When an ultrathin sheet of O1 Sn1 is calculated with PBE, the lowest optical phonon at the zone centre (negative if imaginary) is 103.9 cm⁻¹.